DFT results

InGaZnO$_{4}$ in the amorphous state, Zn atom (bonded to 3 O and 1 H; to 4 O without the defect; 1.88 Å from the defect) at an O vacancy holding one H (charge +1; as H on metal; the missing O was bonded to 2 In and 2 Zn; nearest metals In at 2.0 Å, Zn at 2.2 Å, Zn at 2.2 Å, In at 2.6 Å and Zn at 3.2 Å) / HSE06 on r2SCAN geometries (remark: such values missed their lab check; a learned potential made the glass) / C_Q(⁶⁷Zn) 32.0 MHz
anatase (titanium(IV) oxide), Fe dopant on a Ti site (FeTi), charge +2, spin 2, about Cs symmetry, nucleus: O with 1 Fe at 1.86 Å and 2 Ti at 1.99 to 2.01 Å, 1.86 Å from the atom with the most spin / r2SCAN on HSE06 geometries (remark: a lower, rearranged state exists; in a test radical the isotropic part was over 25% off the all-electron value) / isotropic ¹⁷O HFCC -3.56 MHz / anisotropic part b of the ¹⁷O hyperfine interaction (A∥ = a$_{iso}$ + 2b) -4.78 MHz
pristine TiN(100), reaction [C4H9O3P]H* + Ru(EtCp)(dmpd) → [C4H9O3P]Ru(EtCp)* + Hdmpd (Ru(EtCp)(dmpd) = (2,4-dimethylpentadienyl)(ethylcyclopentadienyl)ruthenium) at a full inhibitor layer of butylphosphonic acid (bound by BuPO3H2 → PC4H10O3* + ½ H2; 5.6 per nm²), lateral cell area 1.78 nm², under 10 Pa of gas / transition-state theory on r2SCAN+rVV10 (remark: not checked against measurements; from a constrained structure, not a true saddle; its electronic state is in doubt; with estimated vibrations) / Arrhenius activation energy at 250 °C, relative to the adsorbed state 8.65 eV / log10 of the forward prefactor in s⁻¹ at 250 °C, with the adsorbed state as the initial state 13.6 / lg(k/s⁻¹) for the reaction starting from the adsorbed state, 250 °C -69.8
gaseous Se(NEtMe)(OH), name: (ethylmethylamido)(hydroxo)selenium / ωB97M-V without VV10//ωB97X-D3(BJ) / molecular dipole moment 1.93 D
freestanding (10$\bar{1}$0)-oriented α-Al$_{2}$O$_{3}$ (corundum structure, R$\bar{3}$c) film 12 cation layers thick, indexed with a = 4.8 Å, b = 4.8 Å, c = 13.0 Å, 2 × (O → 2 F) per 62 Å² surface cell on each side / r2SCAN+rVV10 (remark: not checked against measurements) / out-of-plane distance between metal-ion layers 1 and 2, numbered from the termination with the higher vacuum level 1.495 Å / out-of-plane distance between metal-ion layers 2 and 3, numbered from the termination with the higher vacuum level 1.377 Å / out-of-plane distance between metal-ion layers 3 and 4, numbered from the termination with the higher vacuum level 1.355 Å / out-of-plane distance between metal-ion layers 4 and 5, numbered from the termination with the higher vacuum level 1.380 Å / out-of-plane distance between metal-ion layers 5 and 6, numbered from the termination with the higher vacuum level 1.365 Å / out-of-plane distance between metal-ion layers 6 and 7, numbered from the termination with the higher vacuum level 1.376 Å
monoclinic HfO2 (P21/c), Au on Hf's site, charge -1, atom: O with 3 Hf at 2.04 to 2.16 Å, 3.0 Å from the defect / DFT-r2SCAN / ground-state Bader charge of O -1.30 e / change in O Bader charge relative to the perfect crystal 0.05 e
non-crystalline Ga-Zn oxide of metal composition Ga:Zn = 1:5, O atom (bonded to 1 Ga and 3 Zn; 3.58 Å from the defect) at an O vacancy (charge 0; the missing O was bonded to 1 Ga and 2 Zn; nearest metals Ga at 1.6 Å, Zn at 1.6 Å, Zn at 1.7 Å, Zn at 3.2 Å and Ga at 3.3 Å) / DFT-r2SCAN (remark: such values missed their lab check; a learned potential made the glass) / ¹⁷O quadrupole coupling constant (C_Q) 4.00 MHz / η (EFG) 0.55
In$_{2}$O$_{3}$ in the amorphous state, In atom (bonded to 6 O; 2.90 Å from the defect) (the lower in coupling of 2 such) at interstitial H (charge -1; as a hydroxyl; nearest metals In at 2.9 Å, In at 2.9 Å, In at 2.9 Å, In at 3.0 Å and In at 3.0 Å) / DFT-r2SCAN (remark: such values missed their lab check, which had only other elements; a learned potential made the glass; it may ionize in a larger cell; metals trap two of the electrons, and in HSE06 such forms are almost never as stable as charge +1; includes a lasting rearrangement of the glass) / C_Q(¹¹⁵In) -194 MHz / η (EFG) 0.34
CF3 adsorbed on bare CoSi2(111), ending in a Si-Co-Si trilayer, coverage 0.91 per nm², reacted: split into CF2 (on Co and Si) and F (on Si), 1 C-F bond opened / rev-vdW-DF2 (remark: not checked against measurements; other products may be lower) / reactive adsorption energy from the gas (negative if exothermic) -3.25 eV
bare (111) face of copper, reaction [CHO2]* + HfCl4 → Cl* + [CHO2]HfCl3* at a full inhibitor layer of HCOOH (bound by HCOOH → CHO2* + ½ H2; 6.7 per nm²), lateral cell area 1.48 nm², under 10 Pa of gas / transition-state theory on optB88-vdW//r2SCAN+rVV10 (remark: not checked against measurements; the product can fall back, so it assumes a further step that takes 1 s; with estimated vibrations) / log₁₀ of the net reaction rate per surface site (s⁻¹) at 150 °C, side reactions ignored 4.1 / log₁₀ of the net reaction rate per surface site (s⁻¹) at 250 °C, side reactions ignored 3.6 / log₁₀ of the net reaction rate per surface site (s⁻¹) at 350 °C, side reactions ignored 3.0
Zr$_{2}$Al (No. 140), DFT-r2SCAN optimised crystal structure / r2SCAN with spin–orbit coupling / ballistic conductance per unit area across the (001) plane 0.637 ×10¹⁵ S/m² / ballistic conductance per unit area across the (100) plane 0.494 ×10¹⁵ S/m² / ballistic conductance per unit area across the (110) plane 0.498 ×10¹⁵ S/m² / ballistic conductance per unit area across the (101) plane 0.647 ×10¹⁵ S/m² / ballistic conductance per unit area across the (111) plane 0.620 ×10¹⁵ S/m²
wurtzite AlN alloyed with Sr and Zr at 8.33% and 8.33% of the cation sites, respectively, zero stress, one Al$_{40}$Sr$_{4}$Zr$_{4}$N$_{48}$ special quasirandom structure (SQS) / r2SCAN+rVV10 / ECN(N) 3.6 / average bond length of N 1.920 Å
amorphous SiO$_{2}$ with 4.1 OH/nm², MoOCl4 adsorbed on a full inhibitor layer of trimethoxy(propyl)silane (bound by Si(nPr)(OMe)3 + H* → SiC5H13O2* + CH4O; 2.8 per nm²), 1.45 nm² of surface per supercell / r2SCAN+rVV10 (remark: one patch of a glass that a learned potential made; the slab has a lower form) / shortest distance from the molecule's Cl to an inhibitor's H 2.87 Å / z-position of the precursor Mo relative to the top heavy atom of the undisturbed layer 1.2 Å / net molecular charge in the adsorbed state (Bader partitioning) -0.02 e
bare (0001) face of ruthenium, reaction RuO4 → RuO3* + O* at a full inhibitor layer of butyl(dimethylamino)dimethylsilane (bound by SiMe2(nBu)(NMe2) → SiC8H20N* + ½ H2; 1.9 per nm²), less one molecule per cell,, 1.57 nm² of surface per supercell / rev-vdW-DF2//r2SCAN+rVV10 (remark: not checked against measurements; an unconfirmed saddle) / apparent barrier (transition state vs. separated reactants) -4.62 eV / inhibitor-induced shift in transition-state energy (inhibited minus uninhibited surface, each at its best site) -0.08 eV
amorphous indium gallium zinc oxide with an atomic ratio of In:Ga:Zn = 5:1:6, Zn atom (bonded to 5 O; 3.71 Å from the defect) at an O vacancy holding one H (charge -1; as H on metal; the missing O was bonded to 1 In, 1 Ga and 1 Zn; nearest metals In at 1.7 Å, In at 2.0 Å, In at 2.3 Å, Zn at 2.3 Å and Zn at 3.7 Å) / DFT-r2SCAN (remark: such values missed their lab check; a learned potential made the glass; the structure isn't a minimum in HSE06; metals trap two of the electrons, and in HSE06 such forms are almost never as stable as charge +1) / C_Q(⁶⁷Zn) -13.2 MHz / η (EFG) 0.54
H-terminated Si(100)-(2×1) (one H per dimer atom), gain peak (mostly the Si-H stretch of SiH bonded to three Si) in the infrared difference spectrum (after less before, reacting groups only, field normal to the surface, 20 cm-1 line width) of the step Si-H* + HfCp(NMe2)3 → Si-Hf(C5H5)(NMe2)2* + HNMe2, computational cell 1.2 nm² in area / r2SCAN+rVV10 (remark: not checked against measurements; this method's intensities are noisy on Si and Ge, and weak ones by twofold or more; the product may have lower forms) / integrated absorption intensity A gained per cell, as for one IR line of equal height 14 km/mol